{"formula": "Hf2TiSe4Te2", "sg": "C2/m", "case": "sheet, 2 layers", "xc": "r²SCAN+D3(BJ)", "mean distance to the nearest neighbour [Å]": 2.658, "height between the outermost atoms [Å]": 10.12, "mean spacing of the layers [Å]": 6.474}
{"formula": "orthorhombic Hf4 Ti1 Zr3", "sg": "Pmn21", "case": "(010)-oriented surface, 12.6-Å-thick slab", "xc": "DFT-r2SCAN", "mean distance to the nearest neighbour [Å]": 3.011, "distance between the film's outermost nuclei [Å]": 10.89, "shortest distance between two atoms [Å]": 2.933}
{"formula": "monoclinic Si1 Te2", "sg": "P21/c", "case": "atomically thin sheet, 1-layer", "xc": "HSE06+D3", "mean distance to the nearest neighbour [Å]": 2.509, "height between the outermost atoms [Å]": 3.791, "lattice constant a [Å]": 6.815, "lattice constant b [Å]": 8.721}
{"formula": "monoclinic As2 Ta1", "sg": "C2/m", "case": "(010)-oriented surface, 10.1-Å-thick slab", "xc": "DFT-r2SCAN", "mean distance to the nearest neighbour [Å]": 2.558, "distance between the film's outermost nuclei [Å]": 8.768, "shortest distance between two atoms [Å]": 2.434}
{"formula": "PtTa2Se6", "sg": "C2/m", "case": "sheet, 1 layer", "xc": "r²SCAN+D3(BJ)", "mean distance to the nearest neighbour [Å]": 2.525, "height between the outermost atoms [Å]": 3.879, "lattice constant a [Å]": 3.386, "lattice constant b [Å]": 18.96}
{"formula": "tetragonal Se4 Sn1 Y5", "sg": "I4/m", "case": "(100)-oriented surface, 4.6-Å-thick slab", "xc": "DFT-r2SCAN", "mean distance to the nearest neighbour [Å]": 2.794, "distance between the film's outermost nuclei [Å]": 4.197, "shortest distance between two atoms [Å]": 2.700}
{"formula": "orthorhombic As1 Ga3 In2 P4", "sg": "Imm2", "case": "(100)-oriented surface, 6.0-Å-thick slab", "xc": "DFT-PBEsol", "mean distance to the nearest neighbour [Å]": 2.420, "distance between the film's outermost nuclei [Å]": 4.618, "shortest distance between two atoms [Å]": 2.351}
{"formula": "tetragonal Fe4 Hf5 Mn1", "sg": "P4/mmm", "case": "(110)-oriented surface, 4.4-Å-thick slab", "xc": "DFT-r2SCAN", "mean distance to the nearest neighbour [Å]": 2.558, "distance between the film's outermost nuclei [Å]": 2.548, "shortest distance between two atoms [Å]": 2.546}
{"formula": "orthorhombic Pb5 S4 Te1", "sg": "Immm", "case": "(010)-oriented surface, 12.1-Å-thick slab", "xc": "DFT-r2SCAN", "mean distance to the nearest neighbour [Å]": 2.762, "distance between the film's outermost nuclei [Å]": 10.68, "shortest distance between two atoms [Å]": 2.685}
{"formula": "monoclinic Pd8 Pt2 Sn1", "sg": "C2/m", "case": "(001)-oriented surface, 5.9-Å-thick slab", "xc": "DFT-r2SCAN", "mean distance to the nearest neighbour [Å]": 2.668, "distance between the film's outermost nuclei [Å]": 5.081, "shortest distance between two atoms [Å]": 2.639}
{"formula": "trigonal As1 P1 Sb2 Zr4", "sg": "P-3m1", "case": "(11-20)-oriented surface, 3.8-Å-thick slab", "xc": "DFT-PBEsol", "mean distance to the nearest neighbour [Å]": 2.632, "distance between the film's outermost nuclei [Å]": 3.188, "shortest distance between two atoms [Å]": 2.512}
{"formula": "monoclinic Pd1 Pt1 Zn4", "sg": "C2/m", "case": "(100)-oriented surface, 4.1-Å-thick slab", "xc": "DFT-r2SCAN", "mean distance to the nearest neighbour [Å]": 2.568, "distance between the film's outermost nuclei [Å]": 2.535, "shortest distance between two atoms [Å]": 2.535}
{"formula": "Na2TlPO4", "sg": "I-42m", "case": "(100) surface, 8.4 Å film", "xc": "DFT-HSE06", "mean distance to the nearest neighbour [Å]": 1.876, "distance between the film's outermost nuclei [Å]": 7.181, "shortest distance between two atoms [Å]": 1.527}
{"formula": "tetragonal Cu2 Fe1 Rh1", "sg": "I-4m2", "case": "(100)-oriented surface, 5.5-Å-thick slab", "xc": "DFT-r2SCAN", "mean distance to the nearest neighbour [Å]": 2.537, "distance between the film's outermost nuclei [Å]": 3.757, "shortest distance between two atoms [Å]": 2.515}
{"formula": "LaGa2Al4", "sg": "Cmmm", "case": "(100) surface, 8.5 Å film", "xc": "DFT-r2SCAN", "mean distance to the nearest neighbour [Å]": 2.688, "distance between the film's outermost nuclei [Å]": 6.936, "shortest distance between two atoms [Å]": 2.432}
{"formula": "cubic Ag1 Sc1 Y1 Zn1", "sg": "F-43m", "case": "(110)-oriented surface, 7.3-Å-thick slab", "xc": "DFT-r2SCAN", "mean distance to the nearest neighbour [Å]": 2.924, "distance between the film's outermost nuclei [Å]": 5.215, "shortest distance between two atoms [Å]": 2.858}
{"formula": "monoclinic Se3 Sn1", "sg": "P21/m", "case": "(100)-oriented surface, 16.8-Å-thick slab", "xc": "DFT-PBEsol", "mean distance to the nearest neighbour [Å]": 2.500, "distance between the film's outermost nuclei [Å]": 14.49, "shortest distance between two atoms [Å]": 2.214}
{"formula": "monoclinic Cd4 S3 Se1", "sg": "C2/m", "case": "(010)-oriented surface, 9.6-Å-thick slab", "xc": "DFT-r2SCAN", "mean distance to the nearest neighbour [Å]": 2.641, "distance between the film's outermost nuclei [Å]": 8.049, "shortest distance between two atoms [Å]": 2.590}
{"formula": "tetragonal Al2 Ca1 Zn2", "sg": "I4/mmm", "case": "(100)-oriented surface, 8.2-Å-thick slab", "xc": "DFT-r2SCAN", "mean distance to the nearest neighbour [Å]": 2.645, "distance between the film's outermost nuclei [Å]": 6.357, "shortest distance between two atoms [Å]": 2.439}
{"formula": "monoclinic Hf1 Pt1 Se8 Sn2", "sg": "Cm", "case": "atomically thin sheet, layer count 2", "xc": "HSE06+D3", "mean distance to the nearest neighbour [Å]": 2.598, "height between the outermost atoms [Å]": 9.615, "mean spacing of the layers [Å]": 6.372}
{"formula": "monoclinic Ag1 Cd1 In1 Se3", "sg": "Cm", "case": "(010)-oriented surface, 6.4-Å-thick slab", "xc": "DFT-HSE06", "mean distance to the nearest neighbour [Å]": 2.567, "distance between the film's outermost nuclei [Å]": 4.848, "shortest distance between two atoms [Å]": 2.501}
{"formula": "Ag4 Ru1 Y5", "case": "thin (101)-oriented layer, thickness ≈ 10 Å, indices referred to the ordered cell, Zn substituted for the outermost Ag", "xc": "DFT-PBEsol", "mean distance to the nearest neighbour [Å]": 2.929, "height between the outermost atoms [Å]": 9.811, "distance from a replaced site to the nearest atom of the rest of the film [Å]": 2.925}
{"formula": "tetragonal Ho2 O2 Sb1", "sg": "I4/mmm", "case": "(101)-oriented surface, 3.6-Å-thick slab", "xc": "DFT-PBEsol", "mean distance to the nearest neighbour [Å]": 2.322, "distance between the film's outermost nuclei [Å]": 2.063, "shortest distance between two atoms [Å]": 2.120}
{"formula": "rhombohedral Ir6 Ta7", "sg": "R-3m", "case": "(10-11)-oriented surface, 4.5-Å-thick slab", "xc": "DFT-r2SCAN", "mean distance to the nearest neighbour [Å]": 2.576, "distance between the film's outermost nuclei [Å]": 3.674, "shortest distance between two atoms [Å]": 2.530}